First-principles data

tetragonal AsPd$_{5}$Sn (space group P4/mmm, No. 123) was studied in r2SCAN, where its width of the photon-energy range with indefinite permittivity equals 0.00 eV, its chroma in the L*a*b* color space equals 8, its lightness index L* equals 83, its a* (redness/greenness) equals -1, its CIE 1976 colour parameter b* equals 8 and its smallest principal value of ħω_p equals 4.41 eV.

A (221) slab of Cu3Au-type Cu$_{3}$Pt was studied in r2SCAN, where its specific surface energy equals 1.82 J m⁻².

tetragonal Ag$_{2}$GeMgTe$_{4}$ (space group I-42m, No. 121) was studied in r2SCAN, where its cell volume per atom equals 32.0 Å3/atom.

Within r2SCAN+rVV10, rhombohedral ordered MgTe$_{0.25}$Se$_{0.75}$ (space group R3m, No. 160) is found to have a lattice thermal conductivity along the a axis at 300 K from the Boltzmann transport equation with r2SCAN of 13.09 W/mK, a lattice thermal cond. κ$_{latt}$ ∥ b (T = 300 K, r2SCAN, Boltzmann eq.) of 13.09 W/mK, a κ$_{L}$,c(300 K) from DFT (r2SCAN) + phonon BTE of 8.29 W/mK, a Λ$_{50}$ at 300 K (phonon BTE, r2SCAN) of 63.4 nm, a κ$_{L}$ (avg., isotopically pure, 300 K, r2SCAN-BTE) of 12.31 W/mK and a 4-phonon to total scattering rate ratio for heat-carrying modes (phonon BTE, r2SCAN, 300 K) of 17.7 %.

monoclinic hexavanadium tridecaoxide (V$_{6}$O$_{13}$) (space group C2/m, No. 12) was studied in r2SCAN, from the optical spectrum, where its plasma frequency of the conduction electrons equals 1.30 eV.

trigonal manganese antimonate (MnSb$_{2}$O$_{6}$) (space group P321, No. 150) was studied in HSE06, where its phonon mean free path at 50% cumulative lattice thermal conductivity at 300 K (BTE, HSE06) equals 80.1 nm and its 4-phonon scattering normalised by total scattering for heat-transporting modes at 300 K (phonon Boltzmann equation, HSE06 hybrid DFT) equals 3.5 %.

tetragonal Al$_{4}$PdTi$_{3}$ (space group P4/mmm, No. 123) was studied in G0W0@r2SCAN, where its G0W0 electron lifetime at 2 eV equals 4.3 fs, its G0W0 electron inelastic mean free path at 2 eV equals 1.3 nm, its G0W0 electron inelastic mean free path at 5 eV equals 0.7 nm, its G0W0 hole lifetime at 2 eV equals 4.5 fs and its G0W0 hole inelastic mean free path at 2 eV equals 1.86 nm.

Within r2SCAN, a (11-23) slab of rhombohedral Co$_{4}$GaGe$_{3}$ (space group R3, No. 146) is found to have a specific surface energy of 1.59 J m⁻².

The (001) surface of In2SbAs (space group I-42d) was studied in r2SCAN+rVV10, where its specific surface energy equals 0.75 J m⁻².

stoiberite (Cu$_{5}$O$_{10}$V$_{2}$) was studied in r2SCANh (remark: the magnetic order is undecided), where its maximum local magnetic moment equals 0.72 μ_B, its J$_{s}$ equals 0.06 T and its energy advantage of parallel spin alignment over the best alternative arrangement equals -7 meV per magnetic atom.

Within r2SCAN, tetragonal ordered CdGe$_{0.5}$Si$_{0.5}$P$_{2}$ (space group I-4, No. 82) is found to have a D$_{calc}$ of 4.28 g/cc, an energy relative to the most stable decomposition products of -1 meV atom⁻¹ and a cohesive energy E$_{c}$ of 3.26 eV/atom.

orthorhombic Hf$_{2}$RbSe$_{6}$ (space group Immm, No. 71) was studied in r2SCAN+rVV10, from the Fermi surface, where its average plasma frequency ω$_{p}$ equals 4.41 eV.

tetragonal AuCuHf (space group I4mm, No. 107) was studied in r2SCAN, where its cell volume per atom equals 16.7 Å3/atom.

Within r2SCAN, the (001) surface of Ca3Si2O7 (space group P21/c) is found to have a specific surface energy of 0.96 J m⁻².

Within r2SCAN, quasi-harmonic to first order, Sm5Ir2Bi (space group I4/mcm) is found to have a direction-averaged linear expansion coefficient α$_{L}$(300 K) computed with the r2SCAN functional of 14.51 ppm/°C, an average linear thermal expansion coefficient from 300 to 1000 K calculated with r2SCAN of 15.1 ppm/°C, a thermodynamic Gruneisen parameter γ$_{th}$ at T = 300 K from the r2SCAN meta-GGA of 1.61 and a r2SCAN thermal pressure coefficient at 300 K of 2.46 MPa/K.

Within Meep, on r2SCAN+rVV10, tetragonal MgSb$_{2}$Sn (space group I4$_{1}$/amd, No. 141) is found to have a wire grid polarizer contrast ratio at 193 nm of 11.6 dB and a WGP transmission T (λ = 193 nm) of 29 %.

rhombohedral ordered MgSe$_{0.2}$S$_{0.8}$ (space group R-3m, No. 166) (temperature: 900, bands: hse06, carriers: electrons, doping: 19) was studied in r2SCAN's bands fitted to HSE06's (with spin-orbit coupling), where its SOC-included HSE06 gap of the input bands equals 2.78 eV.

The (231) surface of Sc5Hf5Ge6 (space group Amm2) was studied in r2SCAN, where its specific surface energy equals 1.61 J m⁻².

When Al4O8Si (mullite, Pbam) is measured, the band gap is 7.7 eV (single crystal, electron energy loss). Within HSE06, monoclinic Al$_{4}$O$_{8}$Si (space group C2/m, No. 12) is found to have a theoretical E$_{gap}$ of 6.63 eV.

Within r2SCAN+rVV10, NaYS2 (space group R-3m) is found to have a B$_{0}$ of 51 GPa.

Pr2PdAs2 (space group P63/mmc) was studied in r2SCAN, where its resistivity ρ at 300 K equals 97.0 μΩ·cm.

Within r2SCAN, cubic TaV$_{3}$ (space group Fm-3m, No. 225) is found to have a cell volume per atom of 14.9 Å3/atom.

fluorite-type PtGa2 (space group Fm-3m) was studied in r2SCAN, where its magnetic moment equals 0.00 μ_B/atom.

Within r2SCAN, hexagonal AuCdCe (space group P-62m, No. 189) is found to have a theoretical E$_{gap}$ of 0.00 eV.

TiV5C6 (space group C2/m) was studied in r2SCAN, where its formation enthalpy equals -0.61 eV/atom.

orthorhombic Sc$_{5}$Si$_{2}$Te$_{2}$ (space group Cmce, No. 64) was studied in r2SCAN, where its cell volume per atom equals 21.4 Å3/atom.

Within r2SCAN+rVV10, rhombohedral In$_{3}$Te (space group R-3m, No. 166) is found to have a B$_{0}$ of 40 GPa.

Sr3Nb2O8 (space group R-3) was studied in r2SCAN+rVV10, where its cell volume per atom equals 15.4 Å3/atom.

Within r2SCAN, tetragonal Ag$_{8}$In (space group I4/mmm, No. 139) is found to have a formation enthalpy of -0.02 eV/atom.

orthorhombic CuSbSe (space group Pmn2$_{1}$, No. 31) was studied in r2SCAN, where its B$_{0}$ equals 73 GPa.

Within r2SCAN+rVV10, PrGaTe2 (space group Cmcm) is found to have a cell volume per atom of 32.1 Å3/atom.

monoclinic O$_{5}$ScTi$_{2}$ (space group C2/c, No. 15) (wavelength: 633, thickness: 10) was studied in PBEsol, where its a* (redness/greenness) equals -2, its CIE 1976 colour parameter b* equals -6, its chroma in the L*a*b* color space equals 6, its solar absorptivity of a planar surface equals 76 %, its visible light transmission (VLT) at 10 nm film thickness equals 87 % and its width of the photon-energy range with indefinite permittivity equals 0.00 eV.